Task: estimate the r2SCAN meta-GGA result for CsCr2OS2 in Pmma.
Answer: density 4.42 g/cm³, energy above competing phases 11 meV/atom, cohesive energy 4.21 eV/atom and states at Fermi level 0.22 per eV per atom

Task: estimate the r2SCAN meta-GGA result for TiSi2 in I4/mmm.
Answer: density 3.56 g/cm³, cohesive energy 5.04 eV/atom and states at Fermi level 0.34 per eV per atom
As measured, TiSi2 (orthorhombic, Fddd) has a density of 4.15 g/cm³ (theoretical density).

Q: What does r2SCAN meta-GGA give for LaPd3Pt2 in P6222?
A: The density is 12.72 g/cm³, the energy above competing phases is -3 meV/atom, the cohesive energy is 5.32 eV/atom and the states at Fermi level is 0.83 per eV per atom.

Q: What does r2SCAN+rVV10 give for YTeCl in Pmmn?
A: The density is 4.24 g/cm³, the energy above competing phases is 40 meV/atom and the cohesive energy is 4.81 eV/atom.

Q: What does r2SCAN meta-GGA give for Ba4O3F2 in C2/m?
A: The density is 5.00 g/cm³, the energy above competing phases is 60 meV/atom and the cohesive energy is 5.22 eV/atom.

Task: estimate the r2SCAN meta-GGA result for RbSrTiNbO6 in Pm.
Answer: density 5.30 g/cm³, energy above competing phases 25 meV/atom and cohesive energy 6.14 eV/atom

Task: estimate the PBE+D3 result for Cl2·H2O in P21.
Answer: density 1.66 g/cm³

Task: estimate the r2SCAN meta-GGA result for Ir2MnSn in Fm-3m.
Answer: density 14.92 g/cm³, energy above competing phases 56 meV/atom and cohesive energy 5.49 eV/atom